| compound | symmetry | functional | average interband contribution to Im(ε) in the 800–2500 nm range |
|---|---|---|---|
| Hf2TaNbC4 | P2/m, no. 10 | r2SCAN | 14 |
| SrAcPt2 | Amm2, no. 38 | r2SCAN | 13 |
| Pd6Zn5 | Immm, no. 71 | r2SCAN | 34 |
| Mn2AlC | R3m, no. 160 | r2SCAN | 29 |
| SrRu2C2 | Fddd, no. 70 | r2SCAN | 20 |
| Y2ZnIn3 | P6_3/mmc, no. 194 | r2SCAN | 28 |
| Zr2AlSb3 | P-4m2, no. 115 | r2SCAN | 17 |
| PrNiIn | P-62m, no. 189 | r2SCAN | 31 |
| Cu2ZrSi | Cmcm, no. 63 | r2SCAN | 27 |
| TiMo2Te6 | C2/m, no. 12 | r²SCAN+rVV10 | 13 |
| Y2TiPt9 | P4/mmm, no. 123 | r2SCAN | 23 |
| CaAc2Si2 | P4/mbm, no. 127 | r2SCAN | 14 |